Simulation summary

## Ni3Pd (Pmm2)
EAM (force field) results
remark: without LO-TO splitting
highest zone-center phonon: 275 cm-1

## Hg₃Zn₃SeTe₅ (P3m1)
PET-OMAD-S (machine-learned potential) results
volume: 30.2 Å³/atom

## C (Ia-3), +1.2% biaxial strain in the (110) plane
DFT-LDA results
calculated smallest direct gap: 2.548 eV
measured: unstrained C (diamond): smallest direct gap 7.3 eV (E0' transition)

## ScGa₂PO₇ (Cm), uniaxially strained by -1.5% along [010]
DFT-LDA results
longest distance from P to its first shell of neighbours: 1.559 Å
mean transverse strain: 0.366 %